Simulation summary

r2SCAN predicts that Zr2TlC MAX phase has a Zr–C nearest-neighbor distance of 2.31 Å and a Zr–Tl nearest-neighbor distance of 3.19 Å.
r²SCAN+rVV10 gives BaSrMgAs2 (Cmc21) a Mg–As nearest-neighbor distance of 2.67 Å, a Sr–As nearest-neighbor distance of 3.06 Å and a Ba–As nearest-neighbor distance of 3.26 Å.
r2SCAN predicts that SrAlB3O7 (#67) has a B–O nearest-neighbor distance of 1.39 Å, an Al–O nearest-neighbor distance of 1.81 Å and a Sr–O nearest-neighbor distance of 2.53 Å.
r2SCAN gives Li4OsH6 (#167) an Os–H nearest-neighbor distance of 1.72 Å and a Li–H nearest-neighbor distance of 2.07 Å.
r²SCAN+rVV10 predicts that CrP2Se6 (R3) has a P–P nearest-neighbor distance of 2.19 Å, a P–Se nearest-neighbor distance of 2.20 Å and a Cr–Se nearest-neighbor distance of 2.52 Å.
r²SCAN+rVV10 gives P-Cu2WS4 a W–S nearest-neighbor distance of 2.23 Å and a Cu–S nearest-neighbor distance of 2.30 Å.
r²SCAN+rVV10 predicts that Sn3S4 (#12) has a Sn–S nearest-neighbor distance of 2.56 Å.
r2SCAN predicts that Ba3Mg2Cu2P4 (#164) has a Cu–P nearest-neighbor distance of 2.47 Å, a Mg–P nearest-neighbor distance of 2.59 Å and a Ba–P nearest-neighbor distance of 3.27 Å.
r2SCAN gives Ba(O2)3 (#15) an O–O nearest-neighbor distance of 1.26 Å and a Ba–O nearest-neighbor distance of 2.67 Å.
r2SCAN predicts that Ca6PtO8 (Fm-3m) has a Pt–O nearest-neighbor distance of 2.08 Å and a Ca–O nearest-neighbor distance of 2.36 Å.
r²SCAN+rVV10 predicts that PuTe2 (P4/nmm) has a Te–Te nearest-neighbor distance of 3.14 Å and a Pu–Te nearest-neighbor distance of 3.24 Å.
r2SCAN predicts that Ba2V2O7 (#2) has a V–O nearest-neighbor distance of 1.65 Å and a Ba–O nearest-neighbor distance of 2.55 Å.
r2SCAN predicts that MgTa2N4 (Cmcm) has a Ta–N nearest-neighbor distance of 1.97 Å and a Mg–N nearest-neighbor distance of 2.15 Å.
r2SCAN gives RuN2 (#58) a N–N nearest-neighbor distance of 1.33 Å and a Ru–N nearest-neighbor distance of 2.06 Å.
r2SCAN predicts that YbAgO2 (#166) has an Ag–O nearest-neighbor distance of 2.06 Å and an Yb–O nearest-neighbor distance of 2.23 Å.
r²SCAN+rVV10 gives AlAsO3 (R-3) an As–O nearest-neighbor distance of 1.81 Å and an Al–O nearest-neighbor distance of 1.88 Å.
r2SCAN gives BaNdInO4 (#14) an In–O nearest-neighbor distance of 2.10 Å, a Nd–O nearest-neighbor distance of 2.30 Å and a Ba–O nearest-neighbor distance of 2.67 Å.
r2SCAN gives AgCu2MnS4 (I-42m) a Mn–S nearest-neighbor distance of 2.23 Å, a Cu–S nearest-neighbor distance of 2.26 Å and an Ag–S nearest-neighbor distance of 2.51 Å.
r²SCAN+rVV10 predicts that pyrargyrite (Ag3SbS3) has an Ag–S nearest-neighbor distance of 2.44 Å and a Sb–S nearest-neighbor distance of 2.48 Å.
r²SCAN+U predicts that MnUO4 (#74) has a U–O nearest-neighbor distance of 1.95 Å and a Mn–O nearest-neighbor distance of 2.08 Å.
r2SCAN predicts that ullmannite-type NiSbSe has a Ni–Se nearest-neighbor distance of 2.49 Å and a Ni–Sb nearest-neighbor distance of 2.57 Å.
r²SCAN+rVV10 predicts that HfGeTe (#129) has a Ge–Ge nearest-neighbor distance of 2.73 Å, a Hf–Ge nearest-neighbor distance of 2.84 Å and a Hf–Te nearest-neighbor distance of 2.96 Å.
r2SCAN gives LiPF6 (R-3) a P–F nearest-neighbor distance of 1.61 Å and a Li–F nearest-neighbor distance of 2.02 Å.
r2SCAN gives TlIn3S5 (#12) an In–S nearest-neighbor distance of 2.48 Å and a Tl–S nearest-neighbor distance of 3.15 Å.
r2SCAN gives 24R-SiC a Si–C nearest-neighbor distance of 1.88 Å.
r²SCAN+U gives V(BF4)F (C2/c) a B–F nearest-neighbor distance of 1.40 Å and a V–F nearest-neighbor distance of 2.00 Å.
r²SCAN+rVV10 predicts that LuTe3 (#63) has a Te–Te nearest-neighbor distance of 3.03 Å and a Lu–Te nearest-neighbor distance of 3.11 Å.
r2SCAN predicts that SrLaMgTaO6 (Pc) has a Ta–O nearest-neighbor distance of 1.97 Å, a Mg–O nearest-neighbor distance of 2.08 Å, a La–O nearest-neighbor distance of 2.41 Å and a Sr–O nearest-neighbor distance of 2.50 Å.
r2SCAN gives CeMg2H7 (#92) a Mg–H nearest-neighbor distance of 1.91 Å and a Ce–H nearest-neighbor distance of 2.33 Å.
r2SCAN predicts that PtN2 (#205) has a N–N nearest-neighbor distance of 1.42 Å and a Pt–N nearest-neighbor distance of 2.08 Å.
r²SCAN+rVV10 gives K2Hg3Ge2S8 (C2) a Ge–S nearest-neighbor distance of 2.17 Å, a Hg–S nearest-neighbor distance of 2.36 Å and a K–S nearest-neighbor distance of 3.21 Å.
r2SCAN predicts that Ag3Zn4F12 (Im-3) has a Zn–F nearest-neighbor distance of 2.03 Å and an Ag–F nearest-neighbor distance of 2.30 Å.